compound  symmetry  system  functional  remark  result
gallium aluminum antimonide GaAl$_{2}$Sb$_{3}$  C222$_{1}$  -  GGA-PBEsol  -  minimum optical phonon frequency ω$_{min}$ at the Γ point (imaginary modes negative) 52.11 cm^-1; average lattice thermal conductivity at 300 K 30.76 W/m·K; directionally averaged lattice thermal conductivity at 300 K without isotope scattering 31.32 W/m·K
nickel scandium oxide NiSc$_{2}$O  R3m  -  GGA-PBEsol  -  minimum optical phonon frequency ω$_{min}$ at the Γ point (imaginary modes negative) 141.3 cm^-1
lithium lanthanum lutetium telluride Li$_{2}$LaLuTe$_{4}$  P2/m  -  AM05  -  hole effective mass m$_{h}$* harmonically averaged over directions 0.472 mₑ
CsRbO2Cl  Cm  -  PBEsol+D3(BJ)  doubtful: the average over energy may be far from the value at the Fermi level itself, and can even change the other way  N(E) within ~0.4 eV of E$_{F}$ 1.068 states/eV per atom
strontium zincate  R-3m  biaxially strained by +2% in the (10-10) plane, cell otherwise fixed  r2SCAN meta-GGA  without LO-TO splitting  highest phonon wavenumber at q = 0 (without LO–TO splitting) 737 cm^-1
Ge1 O8 Si1 Zr2  I-4m2  -  r2SCAN meta-GGA  -  formation energy from the elements -3.14 eV atom⁻¹
Rh$_{4}$Sn$_{3}$Pb$_{5}$ intermetallic  P-43m  +2.4% [110] uniaxial strain  r2SCAN meta-GGA  -  energy difference ΔE with respect to the unstrained lattice 1.484 meV/atom; longitudinal stress in uniaxial tension (+) or compression (−) 1.080 GPa
Ge2 Hf1 O8 Ti1  Imm2  -  GGA-PBEsol  -  volume 10.5 Å³/atom
lutetium scandium indium oxide Lu$_{2}$ScInO  P4/mmm  -  GGA-PBEsol  without LO-TO splitting  highest phonon wavenumber at q = 0 (without LO–TO splitting) 443 cm^-1
niobium cobalt silicide NbCoSi  F-43m  -  GGA-PBEsol  -  formation energy from the elements -0.70 eV atom⁻¹
Ba$_{2}$AuIn$_{3}$ intermetallic  Cm  at a pressure of 8 GPa  optB88-vdW  -  N(E) within ~0.2 eV of E$_{F}$ 0.677 states/eV per atom
AgSnGaF6  P312  -1% biaxial strain in the (11-20) plane  r2SCAN meta-GGA  without LO-TO splitting  highest phonon wavenumber at q = 0 (without LO–TO splitting) 514 cm^-1
LaAgNiZn intermetallic  R3m  at the lattice parameters of LaRhNiZn  PBEsol+DMFT  -  calculated energy gap 0.00 eV
RbNaLiSb  R3m  -  PET-OMat-S (machine-learned potential)  -  volume 36.3 Å³/atom
chromium palladium platinum nitride Cr$_{6}$PdPtN$_{2}$  Fm-3m  strained +6.75% in shear between [001] and [110]  r2SCAN meta-GGA  doubtful: two programs disagree under PBEsol  N(E) within ~0.2 eV of E$_{F}$ 0.585 states/eV per atom; maximum site-projected spin moment 2.287 μB; energy difference ΔE with respect to the unstrained lattice -217.8 meV/atom
S1 Te4 Zn5  I-4  -  PBEsol+D3(BJ)  -  formation energy from the elements -0.42 eV atom⁻¹